DFT results

Compound; System; Functional; Remark; Result
clean TiN(100); "tris(cyclopentadienyl)lanthanum adsorbed on a full inhibitor layer of aniline (bound by aniline → C6H6N* + ½ H2; 4.5 per nm²), 10 Pa gas pressure, 1.78 nm² cell"; transition-state theory on r²SCAN+rVV10; "not checked against measurements; its electronic state is in doubt; with estimated vibrations"; log10 of the equilibrium fractional coverage by the intact molecule, ignoring reactions (250 °C) -6.6
a-HfO₂ (6.7 OH/nm²); inhibitor layer of (dimethylamino)dimethyl(octyl)silane (bound by SiMe2(nOct)(NMe2) + H* → SiC10H23* + C2H7N), 1.19 nm² periodic slab model; HSE06-D3(BJ)//r²SCAN+rVV10; "r2SCAN+rVV10 missed its lab check on layers' densities and losses; one patch of a glass that a learned potential made; sensitive to the site; this layer may not form"; reaction energy per added molecule (from 0 to 0.8 per nm²) -2.04 eV
a-SiO₂ (4.1 OH/nm²); "reaction [C6H5O]* + HfCl4 → Cl* + [C6H5O]HfCl3 at a full inhibitor layer of phenol (bound by phenol + OH* → C6H5O* + H2O; 4.1 per nm²), 1.45 nm² periodic slab model"; r²SCAN+rVV10; "one patch of a glass that a learned potential made; the slab has a lower form"; "reacting Hf-O distance at the transition state 2.32 Å; reacting Cl-Si distance at the transition state 2.47 Å; reacting Hf-Cl distance at the transition state 2.50 Å; reacting O-Si distance at the transition state 1.80 Å"
bare Ru(0001); "H2 adsorbed on a full inhibitor layer of 1-hexyne (bound by BuCCH → C6H9* + ½ H2; 6.3 per nm²), 1.57 nm² cell, gas at 10 Pa"; transition-state theory on r²SCAN+rVV10; this method missed its lab check on layers' densities and losses; log10 of the equilibrium fractional coverage by the intact molecule, ignoring reactions (250 °C) -6.9